compound	space group	case	method	result	expt.
rhombohedral Sb2Te3	R-3m	-	TM	calculated largest E$_{g}$ near the Fermi energy 0.204 eV; calculated HOMO-LUMO energy gap ΔE$_{HL}$ 0.204 eV	band gap = 0.3 eV (rhombohedral)
tetragonal RhCo$_{4}$	#139	(101) surface plane, 10.1 Å film	BEEF-vdW	calculated electronic band gap 0.00 eV	-